Relaxed structures from a DFT study of an N dangling bond (backed by three Al) near the interface of Al2O3 on Al0.25Ga0.75N(0001)

They can include metastable forms and reference structures, such as a clean host or a free molecule. Learned potentials proposed many of the starting structures, and made any amorphous part.

A reaction's end (Al71Ga56H4N75O79), relaxed in r2SCAN:
285
Lattice="11.4785 0 0 -0.4415 11.47 0 -0.3357 -0.4538 23.5157" pbc="T T T"
N 3.495 0.888 0.012
N 2.537 3.997 0.124
N 10.958 4.798 0.115
N 7.854 5.502 0.065
N 0.805 10.096 0.066
N 0.362 1.687 0.206
N 8.727 2.403 0.162
N 4.718 6.29 0.204
N 6.925 8.595 0.184
N 1.743 7.084 0.28
N 10.047 7.851 0.328
N 3.952 9.33 0.26
N 9.123 10.926 0.342
N 6.547 0.164 0.455
Al 5.235 1.398 0.702
Ga 2.196 2.171 0.735
Ga 7.36 3.73 0.705
Ga 10.491 3.009 0.775
Ga 4.338 4.457 0.758
Ga 1.231 5.26 0.813
Ga 9.581 6.011 0.817
Ga 6.545 6.78 0.787
Al 5.686 9.903 0.849
Ga 2.578 10.625 0.767
Ga 10.957 11.34 0.819
Al 8.227 0.692 0.883
Al 3.496 7.583 0.853
Ga 0.362 8.359 0.857
Ga 8.663 9.101 0.908
N 5.145 1.427 2.684
N 2.148 2.172 2.705
N 10.521 2.978 2.714
N 7.398 3.726 2.687
N 4.322 4.49 2.712
N 6.529 6.792 2.738
N 3.397 7.555 2.737
N 2.557 10.671 2.727
N 8.282 0.695 2.783
N 1.244 5.305 2.761
N 9.616 6.015 2.767
N 0.397 8.307 2.797
N 8.727 9.091 2.823
N 5.654 9.856 2.765
N 10.959 11.371 2.759
Al 6.504 0.185 3.244
Al 3.445 0.939 3.341
Ga 5.634 3.189 3.328
Ga 2.555 3.975 3.34
Ga 4.755 6.284 3.349
Ga 0.367 1.698 3.361
Ga 8.741 2.472 3.362
Ga 10.956 4.751 3.387
Ga 7.835 5.501 3.361
Al 1.686 7.046 3.379
Ga 10.071 7.812 3.386
Ga 6.949 8.579 3.411
Ga 3.877 9.361 3.352
Ga 0.817 10.117 3.401
Ga 9.17 10.896 3.4
N 6.522 0.18 5.202
N 3.403 0.896 5.261
N 0.315 1.723 5.32
N 8.788 2.483 5.322
N 5.649 3.22 5.286
N 2.549 3.977 5.296
N 10.932 4.706 5.346
N 7.816 5.544 5.314
N 4.798 6.313 5.309
N 1.668 7.035 5.278
N 10.04 7.837 5.338
N 3.837 9.386 5.307
N 0.828 10.126 5.349
N 6.995 8.558 5.365
N 9.178 10.836 5.355
Ga 8.277 0.678 5.905
Ga 5.186 1.422 5.883
Ga 2.103 2.191 5.945
Ga 7.419 3.734 5.92
Ga 4.324 4.507 5.892
Ga 9.61 6.026 5.921
Al 6.533 6.806 5.909
Ga 3.433 7.582 5.915
Ga 0.351 8.327 5.939
Al 8.738 9.085 5.932
Ga 5.638 9.879 5.895
Al 2.554 10.632 5.927
Ga -0.087 -0.083 5.963
Al 10.507 2.958 5.951
Ga 1.228 5.255 5.95
N 5.165 1.444 7.847
N 4.273 4.495 7.835
N 6.537 6.805 7.799
N 8.759 9.096 7.831
N 2.57 10.607 7.831
N -0.053 -0.051 7.925
N 8.287 0.705 7.878
N 2.062 2.229 7.927
N 10.503 2.904 7.864
N 7.443 3.7 7.876
N 1.256 5.225 7.93
N 9.622 6.011 7.866
N 3.436 7.622 7.872
N 0.352 8.316 7.891
N 5.589 9.877 7.857
Ga 5.632 3.232 8.434
Ga 4.762 6.298 8.412
Ga 6.964 8.619 8.432
Ga 6.506 0.192 8.495
Ga 3.403 0.922 8.506
Al 0.336 1.689 8.541
Al 8.751 2.446 8.46
Al 2.576 3.969 8.48
Ga 10.911 4.719 8.504
Ga 7.844 5.522 8.466
Ga 1.683 7.052 8.506
Ga 10.062 7.793 8.505
Al 3.862 9.379 8.468
Ga 0.813 10.096 8.537
Ga 9.196 10.886 8.494
N 8.779 2.465 10.349
N 4.77 6.279 10.333
N 5.607 3.269 10.377
N 2.655 3.98 10.394
N 7.816 5.534 10.417
N 6.942 8.695 10.371
N 3.858 9.415 10.371
N 9.217 10.884 10.447
N 6.464 0.204 10.466
N 3.371 0.891 10.484
N 0.307 1.683 10.495
N 10.879 4.696 10.479
N 1.695 7.028 10.486
N 10.065 7.758 10.456
N 0.855 10.047 10.508
Ga 7.408 3.713 10.915
Ga 1.237 5.199 10.891
Ga 6.507 6.862 10.949
Ga 5.127 1.514 11.028
Al 10.461 2.93 11.041
Al 4.386 4.562 10.98
Ga 3.498 7.596 10.972
Ga 8.75 9.107 10.993
Al 5.601 9.904 10.983
Ga 8.283 0.683 11.062
Ga 2.087 2.229 11.063
Ga 0.343 8.257 11.141
Al 2.557 10.602 11.117
Ga -0.057 -0.18 11.181
Ga 9.543 6.007 11.169
H 8.317 0.697 12.598
O 4.738 4.764 12.744
O 1.159 4.989 12.725
O 6.602 7.325 12.721
O 5.352 9.886 12.728
O 7.34 3.369 12.757
O 3.868 7.468 12.78
O 9.07 8.96 12.821
O 4.735 2.03 12.854
O 10.41 2.976 12.872
O 2.603 10.798 12.921
O 1.867 2.419 12.993
O 9.01 6.101 13.007
O -0.238 10.741 12.993
O 0.234 7.883 13.052
Al 8.161 7.639 13.545
Al 5.689 3.398 13.618
Al 8.77 2.849 13.74
Al 0.517 3.556 13.669
Al 5.324 8.266 13.689
Al 3.975 6.019 13.803
Al 0.828 6.375 13.781
Al 4.185 10.706 13.82
Al 10.581 9.205 13.934
Al 3.319 2.173 13.987
Al 1.136 11.18 14.199
O 8.678 1.287 14.631
O -0.368 5.362 14.609
O 2.392 6.171 14.661
O 6.963 8.542 14.749
O 5.525 0.393 14.814
O 4.126 3.561 14.84
Al 9.327 5.699 14.796
O 5.099 6.753 14.915
O 4.248 9.286 14.865
O 3.066 0.725 15.026
O 9.587 7.596 14.992
O 0.407 0.807 15.078
O 6.66 2.913 15.094
O 9.023 3.943 15.059
O 0.754 9.67 15.128
O 9.479 10.186 15.112
Al 10.141 0.439 15.277
Al 7.027 1.091 15.421
O 0.842 3.351 15.41
O 7.517 5.839 15.525
Al 8.012 9.516 15.826
Al 6.502 7.221 16.007
Al 7.489 4.134 16.18
Al -0.127 4.735 16.334
Al 4.494 0.754 16.355
Al 2.337 6.353 16.428
O 7.279 10.994 16.381
Al 0.529 1.923 16.564
Al 4.341 3.879 16.579
Al 4.02 9.019 16.555
O 2.496 8.102 16.733
O 10.271 1.247 16.824
O 9.737 5.688 16.825
Al 0.986 9.133 16.778
O 0.733 6.119 16.915
Al 9.644 7.471 16.909
O 6.15 1.314 17.037
O 7.979 8.16 16.983
O 3.828 2.283 17.146
O 5.92 4.425 17.237
O 5.301 7.932 17.216
O 3.265 5.128 17.296
O 10.804 8.78 17.3
O 3.946 10.654 17.291
O -0.237 3.396 17.551
O 8.465 3.706 17.675
Al 7.166 0.235 17.895
O 1.488 1.338 18.008
Al 9.581 2.392 17.962
O 1.564 9.821 18.368
Al 9.075 5.256 18.561
O 8.402 1.137 18.71
Al 3.266 2.231 18.818
O 9.714 7.122 18.866
Al 5.058 7.572 18.941
Al 10.269 9.213 18.976
Al 1.512 -0.076 19.113
Al 5.89 4.557 19.054
O 8.66 10.044 19.148
O 5.893 10.705 19.091
O 2.112 3.596 19.205
Al 2.907 5.235 19.242
O 3.731 8.717 19.238
Al 4.063 10.558 19.213
O -0.644 10.927 19.189
Al 0.268 3.355 19.331
O 4.642 5.904 19.311
O 1.682 6.567 19.375
O 3.393 0.533 19.453
O 10.518 2.065 19.491
O 10.64 4.843 19.493
Al 1.939 8.373 19.533
Al 9.823 0.382 19.55
O 4.862 3.139 19.566
O 7.528 5.114 19.59
Al -0.187 6.579 19.689
Al 7.107 9.583 19.708
O 6.493 7.993 19.789
O 0.114 8.431 19.946
H 6.861 1.8 20.172
O 1.571 -0.332 21.021
O 6.773 2.009 21.116
O 0.538 3.521 21.211
O 3.055 5.02 21.175
O 3.952 10.525 21.153
O 9.284 0.522 21.289
O 2.046 8.597 21.348
O 3.388 2.205 21.419
O 5.797 4.675 21.433
Al 5.157 2.902 21.469
O 8.934 3.763 21.475
Al 7.593 5.073 21.535
O 10.812 6.294 21.455
O 7.259 9.655 21.464
Al 3.175 0.366 21.569
O 8.02 6.852 21.599
O 4.817 7.565 21.587
O 10.014 9.209 21.605
Al 0.47 9.527 21.64
Al 10.6 4.479 21.722
Al 8.457 2.044 21.837
Al 2.222 3.555 21.767
Al 6.62 8.003 21.769
Al 4.464 5.826 21.86
Al 3.671 8.937 21.922
Al 9.628 7.473 22.02
Al 8.728 10.392 22.053
H 0.029 1.205 22.7
H 1.372 6.658 22.775
N 5.273 2.714 23.487

A reaction's end (Al71Ga56H4N75O79), relaxed in r2SCAN:
285
Lattice="11.4785 0 0 -0.4415 11.47 0 -0.3357 -0.4538 23.5157" pbc="T T T"
N 5.554 3.177 0.021
N 3.45 0.905 0.056
N 8.689 2.392 0.142
N 2.509 4 0.13
N 10.929 4.792 0.131
N 7.826 5.496 0.065
N 0.782 10.094 0.062
N 0.328 1.686 0.205
N 4.694 6.286 0.218
N 6.9 8.593 0.184
N 6.46 0.142 0.313
N 1.717 7.076 0.292
N 10.026 7.846 0.326
N 3.92 9.3 0.325
N 9.083 10.92 0.324
Al 5.192 1.425 0.733
Ga 7.327 3.715 0.682
Al 8.165 0.688 0.826
Ga 2.148 2.186 0.751
Ga 10.433 2.994 0.755
Ga 4.307 4.454 0.776
Ga 1.198 5.249 0.822
Ga 9.55 6.003 0.816
Ga 6.525 6.77 0.788
Ga 2.544 10.625 0.787
Ga 10.917 11.342 0.807
Al 3.466 7.554 0.886
Ga 0.337 8.353 0.858
Ga 8.643 9.095 0.898
Al 5.662 9.883 0.875
N 8.221 0.682 2.742
N 5.134 1.41 2.696
N 2.122 2.173 2.718
N 10.489 2.969 2.707
N 7.373 3.725 2.683
N 4.293 4.489 2.733
N 6.505 6.792 2.742
N 2.529 10.669 2.74
N 10.927 11.369 2.75
N 1.216 5.301 2.77
N 9.592 6.013 2.768
N 3.372 7.545 2.763
N 0.375 8.305 2.798
N 8.704 9.087 2.816
N 5.638 9.87 2.775
Al 6.479 0.182 3.302
Al 3.42 0.938 3.346
Ga 8.707 2.461 3.34
Ga 5.616 3.192 3.327
Ga 0.336 1.696 3.357
Ga 2.527 3.976 3.354
Ga 10.925 4.741 3.382
Ga 7.812 5.495 3.358
Ga 4.736 6.277 3.363
Al 1.658 7.04 3.389
Ga 10.048 7.808 3.383
Ga 6.933 8.574 3.412
Ga 3.851 9.358 3.355
Ga 0.784 10.116 3.402
Ga 9.133 10.897 3.379
N 6.506 0.179 5.227
N 3.386 0.896 5.264
N 0.295 1.721 5.317
N 8.768 2.474 5.308
N 5.632 3.217 5.287
N 2.529 3.977 5.306
N 10.912 4.702 5.344
N 7.799 5.541 5.314
N 4.783 6.312 5.319
N 1.647 7.033 5.285
N 10.021 7.837 5.335
N 3.821 9.384 5.309
N 0.808 10.125 5.348
N 9.156 10.837 5.34
N 6.979 8.557 5.365
Ga 8.267 0.678 5.912
Ga 5.165 1.427 5.891
Ga 2.081 2.19 5.946
Al 10.486 2.955 5.945
Ga 7.405 3.729 5.915
Ga 4.307 4.504 5.894
Ga 9.593 6.024 5.918
Al 6.52 6.802 5.91
Ga 3.416 7.579 5.916
Ga 0.332 8.326 5.939
Al 8.723 9.086 5.926
Ga 5.621 9.87 5.902
Al 2.535 10.631 5.925
Ga 11.37 -0.083 5.958
Ga 1.206 5.252 5.954
N 5.154 1.447 7.848
N 4.263 4.494 7.836
N 6.53 6.803 7.799
N 8.751 9.098 7.825
N 2.558 10.607 7.827
N -0.066 -0.051 7.92
N 8.28 0.706 7.879
N 2.05 2.229 7.927
N 10.491 2.904 7.86
N 7.436 3.697 7.872
N 1.245 5.224 7.932
N 9.614 6.012 7.864
N 3.426 7.62 7.872
N 0.342 8.316 7.89
N 5.58 9.875 7.858
Ga 5.625 3.236 8.434
Ga 4.754 6.297 8.41
Ga 6.96 8.616 8.426
Ga 6.497 0.194 8.487
Ga 3.391 0.923 8.502
Al 0.323 1.689 8.539
Al 8.744 2.445 8.461
Al 2.567 3.97 8.479
Ga 10.901 4.718 8.503
Ga 7.838 5.52 8.464
Ga 1.673 7.052 8.504
Ga 10.052 7.792 8.504
Al 3.85 9.378 8.461
Ga 0.8 10.096 8.533
Ga 9.187 10.886 8.497
N 4.771 6.278 10.332
N 8.778 2.463 10.35
N 5.607 3.275 10.375
N 2.654 3.983 10.392
N 7.818 5.534 10.416
N 6.944 8.693 10.363
N 3.855 9.415 10.361
N 9.213 10.886 10.449
N 6.46 0.208 10.451
N 3.368 0.894 10.476
N 0.302 1.683 10.493
N 10.877 4.695 10.479
N 1.693 7.03 10.483
N 10.063 7.758 10.455
N 0.849 10.048 10.502
Ga 7.409 3.714 10.914
Ga 1.235 5.201 10.889
Ga 6.509 6.862 10.944
Ga 5.125 1.518 11.015
Al 10.459 2.93 11.045
Al 4.386 4.564 10.986
Ga 3.497 7.597 10.963
Ga 8.749 9.108 10.994
Al 5.603 9.906 10.954
Ga 8.275 0.683 11.064
Ga 2.083 2.232 11.053
Ga 0.341 8.258 11.138
Al 2.555 10.603 11.099
Ga -0.059 -0.18 11.181
Ga 9.545 6.007 11.17
H 8.284 0.687 12.6
O 1.163 4.999 12.724
O 6.623 7.324 12.716
O 5.381 9.892 12.696
O 4.744 2.039 12.838
O 7.353 3.379 12.755
O 4.743 4.764 12.754
O 3.888 7.468 12.765
O 9.082 8.965 12.821
O 10.417 2.982 12.875
O 2.615 10.796 12.898
O 1.873 2.436 12.979
O 9.027 6.106 13.013
O -0.227 10.74 12.994
O 0.244 7.887 13.051
Al 8.178 7.643 13.547
Al 5.708 3.393 13.624
Al 0.523 3.567 13.671
Al 5.35 8.276 13.658
Al 8.777 2.86 13.754
Al 3.993 6.034 13.803
Al 0.842 6.382 13.784
Al 4.212 10.726 13.773
Al 10.592 9.203 13.935
Al 3.326 2.194 13.963
Al 1.167 11.169 14.184
O 8.722 1.286 14.625
O -0.35 5.368 14.619
O 2.41 6.175 14.661
O 6.982 8.555 14.745
O 5.57 0.396 14.768
Al 9.345 5.708 14.804
O 4.252 9.287 14.788
O 4.165 3.536 14.854
O 5.11 6.78 14.918
O 3.106 0.733 14.984
O 9.61 7.605 14.995
O 0.469 0.805 15.073
O 6.709 2.905 15.084
O 9.05 3.954 15.067
O 0.789 9.664 15.126
O 9.505 10.194 15.116
Al 10.196 0.448 15.265
Al 7.067 1.075 15.411
O 0.872 3.356 15.407
O 7.531 5.843 15.529
Al 8.028 9.538 15.83
Al 6.526 7.234 16.006
Al 7.51 4.132 16.191
Al 4.514 0.785 16.279
Al -0.109 4.736 16.343
Al 2.352 6.334 16.434
O 7.29 11.01 16.387
Al 4.033 8.977 16.451
Al 0.587 1.924 16.571
Al 4.36 3.855 16.601
O 2.522 8.09 16.734
O 10.344 1.261 16.801
O 9.751 5.705 16.839
Al 1.006 9.129 16.778
O 0.747 6.126 16.92
Al 9.665 7.488 16.915
O 6.148 1.313 17.01
O 7.995 8.171 16.98
O 3.826 2.256 17.148
O 3.932 10.641 17.141
O 5.942 4.412 17.24
O 5.308 7.963 17.21
O 3.276 5.106 17.293
O 10.83 8.792 17.313
O -0.188 3.397 17.556
O 8.508 3.698 17.669
Al 7.189 0.292 17.908
O 1.557 1.306 18.035
Al 9.631 2.381 17.954
O 1.608 9.821 18.365
O 8.494 1.114 18.645
Al 9.082 5.247 18.562
Al 3.282 2.216 18.841
O 9.747 7.167 18.885
Al 5.062 7.602 18.939
Al 4.084 10.575 18.926
Al 10.265 9.181 19.005
O 5.884 10.691 19.029
Al 1.521 -0.1 19.133
Al 5.889 4.559 19.067
O 2.103 3.589 19.214
O 8.67 10.03 19.168
O -0.626 10.902 19.226
Al 0.277 3.376 19.349
Al 2.935 5.214 19.252
O 4.642 5.94 19.292
O 3.778 8.815 19.299
O 1.722 6.589 19.378
O 3.498 0.453 19.503
O 10.571 2.056 19.486
O 4.768 3.212 19.533
O 10.656 4.865 19.472
Al 1.972 8.393 19.545
Al 9.846 0.386 19.566
O 7.534 5.133 19.569
Al -0.161 6.583 19.701
Al 7.102 9.592 19.695
O 6.497 7.997 19.789
O 0.155 8.443 19.979
O 1.618 -0.33 21.03
O 6.71 2.041 21.166
O 0.532 3.544 21.224
O 3.04 5.037 21.182
O 9.273 0.525 21.282
O 2.096 8.676 21.345
O 3.372 2.204 21.404
Al 5.22 2.865 21.431
O 5.784 4.696 21.406
O 8.932 3.772 21.468
Al 7.585 5.047 21.52
O 10.817 6.291 21.461
O 7.225 9.664 21.458
Al 3.161 0.412 21.637
O 8.015 6.842 21.6
O 4.815 7.555 21.599
O 10 9.203 21.596
Al 0.463 9.532 21.638
O 4.142 10.601 21.565
Al 10.58 4.469 21.745
Al 8.31 2.035 21.768
Al 2.219 3.564 21.768
Al 6.624 7.992 21.759
Al 4.458 5.809 21.875
Al 9.62 7.463 22.016
Al 3.681 8.879 22.012
Al 8.71 10.398 22.028
H 4.882 10.89 22.234
H -0.009 1.217 22.699
H 1.351 6.631 22.787

A reaction's end (Al71Ga56H4N75O79), relaxed in r2SCAN:
285
Lattice="11.4785 0 0 -0.4415 11.47 0 -0.3357 -0.4538 23.5157" pbc="T T T"
N 3.49 0.884 0.013
N 5.577 3.176 0.037
N 8.722 2.397 0.148
N 2.528 3.998 0.12
N 10.948 4.793 0.111
N 7.842 5.493 0.064
N 0.8 10.089 0.059
N 0.355 1.681 0.194
N 4.71 6.288 0.202
N 6.919 8.591 0.183
N 6.534 0.162 0.314
N 1.734 7.079 0.275
N 10.039 7.842 0.324
N 3.947 9.327 0.253
N 9.112 10.92 0.327
Al 5.173 1.457 0.725
Ga 2.18 2.177 0.721
Ga 10.474 3.005 0.746
Ga 7.347 3.718 0.684
Ga 4.321 4.462 0.765
Ga 1.218 5.252 0.802
Ga 9.569 5.998 0.807
Ga 6.538 6.761 0.778
Al 3.485 7.571 0.843
Ga 0.353 8.351 0.849
Ga 2.564 10.622 0.757
Ga 10.955 11.337 0.803
Al 8.282 0.718 0.878
Ga 8.665 9.09 0.898
Al 5.664 9.835 0.858
N 5.168 1.39 2.67
N 2.15 2.166 2.697
N 10.512 2.967 2.701
N 7.395 3.724 2.685
N 4.312 4.488 2.725
N 6.52 6.796 2.734
N 3.394 7.557 2.731
N 5.657 9.89 2.745
N 2.549 10.666 2.719
N 10.946 11.369 2.747
N 8.237 0.681 2.757
N 1.236 5.302 2.755
N 9.609 6.011 2.762
N 0.391 8.304 2.791
N 8.721 9.088 2.814
Al 6.499 0.182 3.338
Al 3.44 0.93 3.333
Ga 5.635 3.191 3.317
Ga 2.545 3.973 3.34
Ga 4.749 6.281 3.349
Ga 3.866 9.362 3.345
Ga 0.362 1.696 3.35
Ga 8.732 2.473 3.351
Ga 10.947 4.744 3.377
Ga 7.829 5.499 3.355
Al 1.679 7.042 3.372
Ga 10.066 7.804 3.379
Ga 6.948 8.577 3.403
Ga 0.805 10.113 3.393
Ga 9.16 10.889 3.389
N 6.52 0.176 5.239
N 3.404 0.893 5.251
N 0.311 1.719 5.31
N 8.783 2.473 5.311
N 5.644 3.211 5.277
N 2.542 3.973 5.294
N 10.927 4.702 5.338
N 7.81 5.541 5.31
N 4.794 6.312 5.308
N 1.664 7.032 5.271
N 10.034 7.835 5.331
N 3.838 9.384 5.297
N 0.825 10.124 5.34
N 9.171 10.836 5.343
N 6.988 8.559 5.354
Ga 8.284 0.677 5.922
Ga 5.175 1.427 5.899
Ga 2.098 2.188 5.941
Al 10.504 2.954 5.945
Ga 7.415 3.73 5.914
Ga 4.319 4.503 5.887
Ga 1.222 5.252 5.947
Ga 9.605 6.022 5.917
Al 6.53 6.803 5.907
Ga 3.428 7.578 5.913
Ga 0.346 8.323 5.934
Al 8.734 9.083 5.928
Ga 5.632 9.865 5.912
Al 2.55 10.629 5.922
Ga 11.388 -0.085 5.957
N 4.272 4.492 7.829
N 6.536 6.804 7.795
N 8.755 9.095 7.824
N 2.569 10.604 7.823
N -0.056 -0.054 7.917
N 8.287 0.703 7.883
N 5.162 1.443 7.851
N 2.06 2.225 7.921
N 10.5 2.901 7.857
N 7.442 3.696 7.869
N 1.254 5.222 7.924
N 9.62 6.009 7.861
N 3.434 7.62 7.866
N 0.35 8.313 7.884
N 5.586 9.872 7.861
Ga 5.631 3.233 8.437
Ga 4.76 6.296 8.411
Ga 6.964 8.615 8.438
Ga 6.504 0.189 8.499
Ga 3.398 0.919 8.508
Al 0.333 1.686 8.54
Al 8.751 2.445 8.462
Al 2.575 3.966 8.476
Ga 10.909 4.716 8.503
Ga 7.842 5.52 8.465
Ga 1.681 7.05 8.504
Ga 10.059 7.79 8.504
Al 3.858 9.375 8.469
Ga 0.81 10.092 8.534
Ga 9.196 10.881 8.498
N 8.78 2.463 10.347
N 4.771 6.277 10.331
N 5.607 3.268 10.375
N 2.657 3.978 10.387
N 7.815 5.533 10.415
N 6.941 8.694 10.373
N 3.858 9.412 10.367
N 9.217 10.881 10.445
N 6.463 0.202 10.463
N 3.371 0.888 10.48
N 0.306 1.679 10.491
N 10.879 4.693 10.476
N 1.696 7.027 10.479
N 10.065 7.756 10.452
N 0.853 10.043 10.5
Ga 7.409 3.712 10.916
Ga 1.238 5.198 10.887
Ga 5.127 1.512 11.028
Al 10.462 2.927 11.044
Al 4.387 4.56 10.983
Ga 6.506 6.861 10.957
Ga 3.498 7.595 10.973
Ga 8.75 9.104 10.999
Al 5.599 9.904 10.988
Ga 8.282 0.68 11.064
Ga 2.087 2.227 11.064
Ga 0.342 8.255 11.142
Al 2.556 10.597 11.111
Ga -0.058 -0.186 11.183
Ga 9.544 6.006 11.171
H 8.313 0.685 12.598
O 4.747 4.762 12.744
O 1.17 4.99 12.718
O 6.604 7.335 12.724
O 5.344 9.899 12.729
O 4.739 2.023 12.849
O 7.343 3.364 12.751
O 3.877 7.473 12.777
O 9.072 8.956 12.822
O 10.413 2.974 12.87
O 2.597 10.783 12.908
O 1.875 2.423 12.986
O 9.01 6.102 13.005
O 0.238 7.874 13.046
O -0.241 10.724 12.988
Al 5.697 3.388 13.624
Al 8.162 7.64 13.555
Al 8.768 2.846 13.747
Al 0.519 3.563 13.668
Al 5.327 8.283 13.695
Al 3.992 6.026 13.801
Al 0.842 6.372 13.782
Al 4.176 10.728 13.83
Al 10.579 9.189 13.946
Al 3.323 2.169 13.985
Al 1.146 11.156 14.185
O 8.693 1.277 14.622
O -0.357 5.347 14.595
O 2.41 6.169 14.654
O 5.55 0.396 14.816
O 4.146 3.547 14.838
Al 9.34 5.698 14.794
O 6.97 8.555 14.754
O 5.107 6.766 14.917
O 4.248 9.299 14.864
O 3.1 0.695 14.997
O 9.607 7.596 14.984
O 0.442 0.802 15.056
O 6.688 2.91 15.086
O 9.034 3.946 15.054
O 0.756 9.65 15.12
O 9.48 10.189 15.117
Al 10.171 0.443 15.257
Al 7.048 1.084 15.436
O 0.869 3.353 15.401
O 7.529 5.846 15.52
Al 8.006 9.541 15.844
Al 6.514 7.228 16.009
Al 7.503 4.134 16.18
Al -0.109 4.739 16.33
Al 4.514 0.755 16.353
Al 2.358 6.353 16.423
O 7.27 11.008 16.412
Al 0.559 1.926 16.551
Al 4.353 3.868 16.582
Al 4.034 9.029 16.555
O 2.519 8.102 16.734
O 10.314 1.278 16.781
O 9.751 5.689 16.816
Al 0.995 9.117 16.772
O 0.742 6.143 16.878
Al 9.654 7.472 16.904
O 6.152 1.34 17.038
O 7.992 8.165 16.979
O 3.818 2.272 17.127
O 5.933 4.425 17.226
O 5.315 7.945 17.22
O 3.271 5.117 17.29
O 10.812 8.779 17.297
O 3.954 10.661 17.295
O -0.204 3.408 17.548
O 8.49 3.701 17.666
Al 7.163 0.29 17.935
O 1.515 1.322 17.99
Al 9.613 2.383 17.951
O 1.572 9.808 18.363
Al 9.08 5.247 18.555
O 8.487 1.108 18.653
Al 3.269 2.235 18.808
O 9.727 7.119 18.862
Al 5.068 7.58 18.942
Al 5.89 4.545 19.049
Al 10.275 9.205 18.973
Al 1.521 -0.084 19.1
O 5.9 10.706 19.09
O 2.105 3.591 19.206
Al 2.924 5.22 19.242
O 8.679 10.018 19.204
Al 4.083 10.57 19.214
O -0.633 10.92 19.18
Al 0.278 3.363 19.334
O 4.648 5.917 19.304
O 3.744 8.729 19.261
O 1.687 6.562 19.358
O 3.4 0.527 19.469
O 10.559 2.06 19.481
O 4.788 3.189 19.525
O 10.643 4.842 19.494
Al 1.946 8.366 19.523
Al 9.846 0.389 19.563
O 7.527 5.124 19.571
Al -0.181 6.574 19.691
Al 7.106 9.601 19.72
O 6.496 8.007 19.804
O 0.12 8.429 19.951
O 1.58 -0.345 21.018
O 6.707 1.986 21.216
O 0.543 3.523 21.217
O 3.038 5.037 21.172
O 3.982 10.528 21.191
O 9.29 0.523 21.289
O 2.046 8.585 21.345
O 3.4 2.202 21.427
Al 5.221 2.848 21.413
O 5.789 4.673 21.419
Al 3.18 0.375 21.548
O 8.928 3.762 21.468
Al 7.585 5.043 21.509
O 10.816 6.286 21.456
O 7.228 9.673 21.493
O 8.015 6.839 21.602
O 4.818 7.554 21.595
O 10.015 9.193 21.617
Al 0.47 9.515 21.625
Al 10.587 4.461 21.709
Al 8.327 2.033 21.766
Al 2.234 3.553 21.753
Al 4.463 5.808 21.849
Al 6.62 7.988 21.752
Al 3.668 8.919 21.903
Al 9.625 7.455 22.013
Al 8.741 10.391 22.024
H 0.014 1.204 22.688
H 6.227 -0.309 22.803
H 1.363 6.647 22.77
